DFT results

When a rhombohedral KNdS2(10-14)/cubic silicon(100) stack is calculated with r²SCAN+rVV10, the closest atomic contact across the interface is 2.27 Å and the potential step due to the interface dipole is -1.70 eV.

When F-43m SiGe(110) on C2/m Al2O3(100) is calculated with r²SCAN+rVV10 with HSE06 band edges, the VBO (film relative to the substrate) is 3.62 eV and the CBO (film relative to the substrate) is -2.01 eV.

We ran r2SCAN meta-GGA on Al1 Ge1 W1 [P3_212] (partner: Zn(0001)) and found that its work of adhesion Wad on Zn(0001) (r2SCAN) is 2.29 J m⁻².

We ran r2SCAN meta-GGA on amorphous SiO2/HfO2 with an oxide layer of 75% Al and 25% La (remark: a learned potential made the glass) and found that its threshold voltage shift is -0.220 V, its thickness increase is 2.21 Å and its ΔE per cation vs. crystalline oxide is 0.110 eV.

We ran r²SCAN+rVV10 on a cubic potassium tantalate (100)/cubic indium phosphide (100) stack, lattice match 2 and found that its closest atomic contact across the interface is 2.06 Å and its potential step due to the interface dipole is -1.78 eV.

We ran r²SCAN+rVV10 on a cubic platinum(110)/cubic scandium oxide (110) stack (remark: this method failed a lab check: work of separation) and found that its work of separation per unit area is 1.66 J m⁻².

When P213 RuSi(110) on Pm-3m Ca3SnO(110) is calculated with r²SCAN+rVV10 with HSE06 band edges, the VBO (film relative to the substrate) is -0.522 eV and the CBO (film relative to the substrate) is -0.0664 eV.

We ran r²SCAN+rVV10 on a rhombohedral strontium nitride bromide (10-11)/cubic silicon(100) stack, lattice match 2 and found that its work of separation per unit area is 1.21 J m⁻², its closest atomic contact across the interface is 1.72 Å and its potential step due to the interface dipole is -1.75 eV.

We ran r²SCAN+rVV10 with HSE06 band edges on cubic copper(111)/hexagonal Al5C3N(0001) (remark: this method failed a lab check: a barrier's change between two metals on one substrate) and found that its ΦBn is 0.760 eV and its ΦBp is 1.54 eV.

When gallium arsenide/Al0.125Ga0.875As0.6875P0.3125, pseudomorphic on GaAs(001) is calculated with HSE06 + SOC, the CBO (second layer relative to the first layer) is 0.233 eV, the VBO (first layer relative to the second layer) is 0.156 eV, the theoretical Eg(first layer) is 1.30 eV and the theoretical Eg(second layer) is 1.69 eV.

When an orthorhombic cesium peroxide (011)/cubic strontium titanate (100) stack, lattice match 2 is calculated with r²SCAN+rVV10, the work of separation per unit area is 0.454 J m⁻², the closest atomic contact across the interface is 3.04 Å and the potential step due to the interface dipole is -2.12 eV.

We ran HSE06 with r²SCAN's spin-orbit shift on a MoSi2N4/bismuth tellurobromide van der Waals heterostructure and found that its theoretical Eg(top layer) is 2.40 eV.